First-principles data

- amorphous Sc2O3, reaction Sc-O + HF → Sc-F + H-O of one molecule with one Sc-O bond, at one 2.11 Å bond picked for a low product, with the attacked Sc bonded to 6 O, and the leaving O to 4 Sc at angles of 101°, 104° and 113° to the bond: r2SCAN+rVV10 (remark: a learned potential made the glass; the molecule falls apart with no barrier; the attacked bond doesn't fully break) calculated zone-center band gap of the reacted supercell 4.00 eV
- the product complex of the gas-phase ligand exchange Sc(Me-amd)Cp2 + SiH2Cl2 → ScCp2Cl + SiH2ClN(C(CH3)(NCH3))(CH3), singlet; Me-amd: N,N'-dimethylacetamidinate: ωB97M-V//ωB97X-D3(BJ) (remark: not checked against measurements) enthalpy relative to the separated reactants at 298 K -68.7 kJ/mol
- Si2CN4 in Aea2, Cl_i center: DFT-r2SCAN (remark: the spin is unsure; a lower state may be missing) unpaired electron count at charge -3 0.0
- borosilicate glass with four B to 15 Si (modelled as Si30B8O72), one triplet O2 molecule, at one cell's bottleneck, in a ring of 8 Si, 2 B and 10 O atoms, centred 1.85 Å from the nearest atom of the undisturbed glass, closest contact O to O 2.44 Å, at the transition state: r2SCAN+rVV10 (remark: the glass is a bond-switching model; the search can miss sites where the gas takes an electron or reacts) net AIM charge on the molecule -0.04 e, proportion of the isolated molecule's spin that remains localised on it 0.98, intramolecular bond distance 1.225 Å, maximum host-atom displacement 0.63 Å, strain energy of the glass network 0.45 eV
- gas-phase dissociation VCp(OH) → V(OH) + Cp: B2GP-PLYP-D3(BJ)//ωB97X-D3(BJ) (remark: not checked against measurements) 0 K bond dissociation energy 4.69 eV
- PtAl2 in Fm-3m, vacancy-assisted Na migration, on Al's site, paired with a vacancy of Al: optB86b-vdW on r2SCAN geometries (remark: not checked against measurements; activation energies built on it missed their lab check) barrier to long-range 3D migration 0.91 eV, highest saddle-point energy for solute jumps, relative to the most stable solute–vacancy pair 0.91 eV
- a-Al2O3 with OH coverage of 7.2 nm⁻², C atom (bonded to H and 2 C; one of 5 alike) of intact adsorbed aniline, coverage 0.90 per nm²: r2SCAN ΔSCF on r2SCAN+rVV10 geometries (remark: not checked against measurements; one small patch, and a learned potential made the glass; the surface is metastable, as it has a lower form) C 1s XPS chemical shift vs. C bonded to H and 2 C in gaseous aniline, mean of 5 such atoms 0.28 eV, initial-state part of the C 1s shift (relative to C bonded to H and 2 C in gaseous aniline, a mean over 5 such atoms) 1.12 eV, final-state (screening) part of the C 1s shift (relative to C bonded to H and 2 C in gaseous aniline, a mean over 5 such atoms) -0.84 eV
- Ti on the Ni site at the Σ11 (113)[1-10] symmetric tilt grain boundary in fluorite NiSi2, substituting for Ni 1.3 Å from the boundary plane, one solute atom per 0.72 nm²: DFT-r2SCAN (remark: not checked against measurements) segregation energy from its most stable form, off the lattice sites beside an empty Ni site, in bulk NiSi2 (negative if bound) -0.95 eV
- BaTiO3-based perovskite alloy with 3 La on the Ba sublattice and 3 Al on the Ti sublattice per 8 formula units, one quasi-random cell, stress-free, space group Cm, pseudocubic axes a ≤ b ≤ c: DFT (LDA) (remark: the same calculation in PBEsol on the r2SCAN+rVV10 structure missed its lab check) ε_∞,aa 5.70, high-frequency dielectric constant along b 5.78, high-frequency dielectric constant along c 5.78
- reaction Al(N(CH3)2)(Me-amd)* → Al(N(CH3)2)* + Me-amd* on Al-terminated Ni2Al3(10-11), Me-amd: N,N'-dimethylacetamidinate: r2SCAN+rVV10//rev-vdW-DF2 (remark: this method puts whole depositions too far uphill) ΔE_rxn (species adsorbed separately) -0.27 eV
- a single Al adatom on Al(111) with Ni in a quarter of its top layer: r2SCAN+rVV10 (remark: this method missed its lab check on metal adatoms; a lower site may have been missed; the adatom is metastable, as it's lower once it enters or rearranges the surface; the adatom is partly embedded, or the surface buckles under it; the clean slab's structure differs between functionals; the added element's arrangement is assumed) adsorption energy referenced to the isolated gas-phase atom (negative if bound) -3.640 eV
- wurtzite GaN in P63mc, Be on Ga's site next to interstitial Be, charge +1, atom: Be with 4 N at 1.67 to 1.86 Å, 1 Be at 1.90 Å and 3 Ga at 2.31 to 2.41 Å, part of the defect: HSE06 ΔSCF on r2SCAN geometries (remark: such values missed their lab check, which had only other elements) Be 1s core-level binding energy shift relative to substitutional Be on the Ga site in charge state -1 1.87 eV
- the gas-phase dissociative electron attachment e⁻ + WCl5(NCMe) → WCl4(NCMe)⁻ (rearranged) + Cl, NCMe: acetonitrile: PBE0-D3(BJ)//ωB97X-D3(BJ) (remark: not checked against measurements) thermochemical threshold at 0 K 0.37 eV
- alpha-quartz SiO2 in P3221, P on Si's site next to a vacancy of Si, net spin 1 μB at charge 0 and 0 μB at charge -1, in a metastable form at charge 0: DD-r2SCAN (remark: the carrier changes its orbital on the way; from an extrapolated curve; such barriers missed their lab check, and real ones can be far lower) classical hole trapping barrier from configuration-coordinate potential energy curves, defect charge -1 before capture 0.54 eV
- interstitial O in amorphous In-Ga oxide (In:Ga = 1:1), at a site where it rests at charge 0 as a peroxide ion, with O bonded to In at 2.26 Å, In at 2.31 Å, In at 2.41 Å, and O bonded to In at 2.16 Å, In at 2.30 Å: DD-PBE0 (remark: a learned potential made the glass; not checked against measurements, and a related check on crystals missed; one site in one model) E_CBM - E(−2/0) 1.49 eV, E(−2/0) - E_VBM 2.01 eV
- subsurface interstitial N under the stepped Ir(211) surface, the most weakly bound atom of an adsorbed layer of 5.5 N atoms/nm² (4 per cell), with the others left on the surface, most stable site 2.15 to 4.3 Å deep: rev-vdW-DF2 N vibrational frequency (lowest of three modes, frozen lattice) 677 1/cm, vibrational wavenumber of N in the frozen host (intermediate mode of three) 714 1/cm, highest of the three vibrational frequencies of N (host atoms fixed) 731 1/cm
- scandium at the coincidence-lattice interface between the (110) face of Mo and the (001) face of TiN, one solute atom per 0.84 nm², matched at 12:10 surface cells, rotated by 26.2°, TiN strained by -1.9% and -4.1%: DFT-r2SCAN (remark: not checked against measurements; an idealized interface, with no sites tried inside the TiN; the fracture surfaces are metastable) solute segregation energy to the free TiN fracture surface relative to a substitutional site in bulk Mo (negative if bound) 1.90 eV
- low-density amorphous InGaZnO4 (mass density 5.24 g/cm³) containing an H_i defect, 168-atom sample no. 1, Fermi level at the conduction band minimum, against ½H2: DD-PBE0 (remark: a learned potential made the glass; not checked against measurements) defect formation energy at the lowest-energy site, q = +1 -0.26 eV
- stibnite Sb2S3 in Pnma, Si_i center: r2SCAN+rVV10 with HSE06 band edges (remark: a lower state may be missing) E(+2/+4) - E_VBM 0.83 eV, E_CBM - E(+2/+4) 1.00 eV, E(0/+2) - E_VBM 1.49 eV, E_CBM - E(0/+2) 0.34 eV
- freestanding (101)-oriented nonpolar Pbcn Hf0.5Zr0.5O2 thin film with a thickness of 8 cation layers, indexed on a 4.9 × 5.7 × 5.2 Å cell, Hf and Zr in alternate planes, with 2 H2O taken up on each face per 41 Å² cell: r2SCAN on r2SCAN+rVV10 geometries (remark: the same calculation in r2SCAN+rVV10 missed its lab check; the bare film is only metastable; it may have no barrier to the lower form; only metastable) ΔE_ads per H2O vs. the bare slab (exothermic if negative) -1.662 eV
- gas-phase reaction CuI + CH3CH(CH3)OH → Cu(CH3CH(CH3)O) + HI: ωB97X-D3(BJ) Cu–I interatomic distance for the bond that reacts in the first reactant 2.37 Å, Mayer bond order (MBO) of the reactive Cu–I bond in the first reactant 1.04, Hirshfeld charge of Cu in the first reactant 0.36 e, r(H-O) for the reacting bond of reactant 2 0.96 Å, Mayer bond order (MBO) of the reactive H–O bond in the second reactant 0.98
- S vacancy decorated with 2 F atoms in the interfacial region of amorphous HfO2 on monolayer MoS2, 1.5 Å into the monolayer MoS2 from interface 1: HSE06+D3(BJ) (remark: one site in one model; a nearby site is lower; a lower state of another sort isn't counted; a broken-symmetry spin state; not checked against measurements) E_B (positive = exothermic binding) from 2 atomic F, same charge -1 on both sides of the reaction 8.48 eV
- germanium-doped α-Ga2O3 (R-3c), 3.12% Ga-site substitution, 1.3×10²¹ cm⁻³, periodic array of neutral dopants, at the undoped r2SCAN lattice, no spin-orbit coupling: DFT-r2SCAN (remark: not checked against measurements) number of conduction electrons per impurity atom 1
- clean AlN(10-10), reaction AlCl3(g) → AlCl2* + Cl* (dissociative adsorption; AlCl2 goes to the N atom and Cl to the Al atom) at two top atoms that face each other across a trough (bare Al and bare N), 1.23 nm² cell: RPBE//r2SCAN+rVV10 (remark: not checked against measurements) adsorption energy prior to reaction (negative values indicate binding) -2.83 eV, reaction energy relative to the separated reactants -2.75 eV